Calculated properties

Task: estimate the PET-OMat-S (machine-learned potential) result for rhombohedral CuPt4 (R-3m).
Answer: bulk modulus 218 GPa

Q: What does SevenNet-0 (machine-learned potential) give for orthorhombic SnAlAgSe4 (Imma)?
A: The bulk modulus is 56 GPa.

Q: What does PET-OMAD-S (machine-learned potential) give for Hf6SnC (R-3)?
A: The bulk modulus is 116 GPa.

Task: estimate the Hartree-Fock result for AlSiO3 (P-31m).
Answer: bulk modulus 188 GPa

Q: What does DFT-PBEsol give for ZrNb3N4 (P-6m2)?
A: The bulk modulus is 320 GPa.

Q: What does MACE-MPA-0 (machine-learned potential) give for Nb4Ir5Zn (P4/mmm)?
A: The bulk modulus is 239 GPa.

Task: estimate the rVV10 result for monoclinic RhCoTe2Br2 (Pm).
Answer: bulk modulus 36 GPa

Task: estimate the DFT-PBEsol result for rhombohedral BiZnK2Cs2Sb (R3m).
Answer: bulk modulus 11 GPa

Q: What does SevenNet-l3i5 (machine-learned potential) give for trigonal Sn2TaTi3 (P-3m1)?
A: The bulk modulus is 115 GPa.

Q: What does DFT-PBEsol give for orthorhombic MnNbTaB4 (Imm2)?
A: The bulk modulus is 287 GPa.

Task: estimate the PET-MAD-S 1.6+D3(BJ) (machine-learned potential) result for HgZnCd2S4 (Amm2).
Answer: bulk modulus 63 GPa

Task: estimate the SevenNet-0 (machine-learned potential) result for orthorhombic GaNiAg2F8 (Cmmm).
Answer: bulk modulus 60 GPa

Task: estimate the MACE-MPA-0 (machine-learned potential) result for Zn2Sn2GeO8 (C2/m).
Answer: bulk modulus 55 GPa

Task: estimate the PET-MAD-S 1.6 (machine-learned potential) result for YPtPdIn (F-43m).
Answer: bulk modulus 109 GPa

Task: estimate the MACE-MPA-0 (machine-learned potential) result for orthorhombic CoNb5 (Cmmm).
Answer: bulk modulus 195 GPa

Task: estimate the DFT-PBEsol result for BeZnSn2As4 (I-4).
Answer: bulk modulus 64 GPa

Task: estimate the SevenNet-l3i5 (machine-learned potential) result for rhombohedral Mn3CrTa2 (R-3m).
Answer: bulk modulus 210 GPa

Task: estimate the PET-MAD-S 1.6 (machine-learned potential) result for BaIr2Sn2 (P4/nmm).
Answer: bulk modulus 93 GPa

Task: estimate the DFT-PBEsol result for monoclinic Zn2Ge2P3As (C2).
Answer: bulk modulus 80 GPa

Task: estimate the DFT-HSE06 result for tetragonal Rh2CaSrGe2 (P4mm).
Answer: bulk modulus 41 GPa

Task: estimate the PET-MAD-S 1.6 (machine-learned potential) result for orthorhombic In3Se2S2 (Imma).
Answer: bulk modulus 57 GPa

Task: estimate the DFT-PBEsol result for tetragonal PbPtHf2 (P4/mmm).
Answer: bulk modulus 143 GPa

Task: estimate the DFT-PBEsol result for HfTi3Cr3N7 (I4mm) (remark: not the ground state).
Answer: bulk modulus 273 GPa

Q: What does PET-OMAD-S+D3(BJ) (machine-learned potential) give for tetragonal Pb2HgMgP4 (I-4)?
A: The bulk modulus is 58 GPa.